Computed values

## triclinic HfTi₅N₄ [P1̄], carbon at the nitrogen position (next to 1 Hf and 5 Ti), 1 in every 12 substituted
DFT (r2SCAN) results
density of states within about 0.4 eV of the Fermi level: 0.510 states/eV per atom

## triclinic AlPSSe₃ [P1]
r2SCAN0 results
theoretical widest gap near the Fermi level: 3.467 eV
theoretical gap between filled and empty levels: 3.467 eV

## SrPtAuSn2, (100) film, about 9 Å thick (on the ordered crystal's own axes), with Pb for the outermost Sn
mBEEF results
theoretical band gap: 0.00 eV

## monoclinic La₄GaSb [C2/c]
DFT (PBEsol) results
formation energy: -0.63 eV per atom

## orthorhombic BaAg₂GeSe₄ [I222], bismuth at the selenium position, 1 in every 16 substituted
DFT (PBEsol) results
substitution energy: 1.80 eV

## PdZn3 [I4/mmm], (100) surface, 9.4 Å film
hybrid DFT (HSE06) results
remark: doubtful: it includes the strain energy of another functional's geometry
surface energy: 1.14 J/m²

## orthorhombic In₆AsSb₅ [Amm2], (110)-oriented surface, 8.4 Å thick
DFT (PBEsol) results
theoretical band gap: 0.00 eV

## CaMg6Cu6 [P6/mmm], neutral Ca-on-Mg antisite (12-fold site), 39-atom cell
DFT (PBEsol) results
density of states within about 0.4 eV of the Fermi level: 0.439 states/eV per atom

## tetragonal Co₃Ni [I4/mmm], (100)-oriented surface, 7.0 Å thick
DFT (PBEsol) results
mean distance to the nearest neighbour: 2.386 Å
distance between the film's outermost nuclei: 5.120 Å
shortest distance between two atoms: 2.370 Å

## tetragonal Rh₃Si [I4/mcm], (101)-oriented surface, 8.6 Å thick
r2SCAN+SOC results
surface energy: 2.07 J/m²

## monoclinic Ba₂SrIn₂As₄ [C2/m], (010)-oriented surface, 6.5 Å thick
hybrid DFT (HSE06) results
ionization potential: 3.40 eV

## B20 FeSi, (001)-oriented surface, 8.8 Å thick
DFT (r2SCAN) results
surface energy: 2.04 J/m²

## hexagonal PbS [P6₃/mmc], indium at the lead position, 1 in every 18 substituted
MS0 results
remark: doubtful: it includes the strain energy of another functional's geometry
substitution energy: 0.55 eV

## tetragonal Ta₂W [I4/mmm]
DFT (r2SCAN) results
density of states within about 0.2 eV of the Fermi level: 0.887 states/eV per atom
mean Fermi velocity: 5.476 10⁵ m/s

## In₂TeS, ultrathin sheet
DFT (LDA) results
remark: doubtful
ionization potential: 5.74 eV

## rhombohedral La₂FeSnO₆ [R3̄], (112̄0)-oriented surface, 11.6 Å thick
r2SCAN+rVV10 results
remark: not the ground state
largest spin moment on one atom: 3.992 μB

## Ga4PAsSb2 [Amm2], neutral Ga interstitial, 32-atom cell, from the pure elements
hybrid DFT (HSE06) results
remark: doubtful: it includes the strain energy of another functional's geometry
formation energy: 2.36 eV

## tetragonal MgLa₃Y₂ [P4/mmm]
DFT (PBEsol) results
density of states within about 0.2 eV of the Fermi level: 1.409 states/eV per atom
shear modulus (Hill average): 16.12 GPa
Young's modulus (Hill average): 41.72 GPa
elastic constant C11: 57.32 GPa
elastic constant C12: 10.15 GPa
elastic constant C13: 32.21 GPa

## tetragonal La₂Y₄Sn₃N₂ [I4̄m2]
MS-B86bl results
remark: doubtful: it includes the strain energy of another functional's geometry
formation energy: -1.02 eV per atom

## trigonal SnGeSe₂ [P3m1], neutral germanium monovacancy (site 2 of 3), pure-element reservoirs, 36-atom supercell
PET-MAD-S 1.6 (machine-learned potential) results
formation energy: -0.12 eV

## monoclinic SrCa₄Ag₂ [P2₁/m]
DFT (r2SCAN) results
density of states within about 0.4 eV of the Fermi level: 0.810 states/eV per atom

## gamma-Ge₃N₄ [Fd3̄m], sodium at the germanium position (6-fold site), 1 in every 12 substituted
DD-r2SCANH results
theoretical widest gap near the Fermi level: 0.699 eV
theoretical gap between filled and empty levels: 0.000 eV
net spin moment of the cell: 3 μB
largest spin moment on one atom: 0.413 μB

## tetragonal TiRu₂Pt₂Al₃ [P4mm], (110)-oriented surface, 4.4 Å thick
DFT (r2SCAN) results
surface energy: 1.94 J/m²

## tetragonal MgCu₂SiSe₄ [I4̄2m], (100)-oriented surface, 14.2 Å thick
GAM results
remark: doubtful: it includes the strain energy of another functional's geometry
surface energy: 0.62 J/m²